tetragonal (P42/nmc) Hf0.5Zr0.5O2 with Y on 6.25% of the cation sites, Ti on 3.12% of the cation sites and compensating vacancies on 1.56% of the O sites, stress-free, one quasi-random Zr15Hf14Y2TiO63 cell by r²SCAN (remark: not checked against measurements) => calculated E_gap (counting any defect levels) 4.04 eV
single-layer InSe on top of polar single-layer α-In2Se3, 1×1 overlayer on a 1×1 polar substrate strained to fit, tetrahedral side up, substrate P↑ (toward InSe) by rev-vdW-DF2 (remark: not checked against measurements) => calculated E_gap 0.42 eV
wurtzite Al0.75Sc0.25N with silicon substituted on 12.5% of cation sites and a compensating cation-vacancy concentration of 4.17% of cation sites, cell relaxed to zero stress, single Al28Sc12Si6N48 SQS, all units switched together via the layered hexagonal phase by HSE06 on r2SCAN+rVV10 geometries => calculated E_gap (at the transition state) 3.35 eV
cubic (zinc blende) Al0.67Sc0.33N with 18.8 cation% substitutional Mg and compensating N vacancies (6.25% of N sites), 0 GPa, Al23Sc16Mg9N45 quasirandom supercell, single configuration by HSE06 on r2SCAN+rVV10 geometries (remark: this method missed its lab check) => calculated E_gap (counting any defect levels) 2.12 eV
wurtzite GaN containing 12.5 at.% scandium relative to total cations, 0 GPa, Ga42Sc6N48 quasirandom supercell, single configuration by HSE06 on r2SCAN+rVV10 geometries (remark: this method missed its lab check) => calculated E_gap (counting any defect levels) 3.49 eV
wurtzite GaN with Y on 16.7% of the cation sites, stress-free, one quasi-random Ga40Y8N48 cell by r2SCAN+rVV10 (remark: the same calculation in HSE06 missed its lab check) => calculated E_gap (counting any defect levels) 2.33 eV
monoclinic (P21/c) HfO2 with Y on 6.25% of the cation sites and Nb on 6.25% of the cation sites, stress-free, one quasi-random Hf28Y2Nb2O64 cell by HSE06 (remark: not checked against measurements) => calculated E_gap (counting any defect levels) 4.62 eV
Al-substituted polar orthorhombic HfO2 with Al on 6.25% of cation sites and 1.56% of the O sites vacant to compensate it, (111) film, in-plane biaxial strain -1%, a single quasi-random Hf30Al2O63 configuration by HSE06 on r2SCAN+rVV10 geometries (remark: not checked against measurements) => calculated E_gap (counting any defect levels) 5.50 eV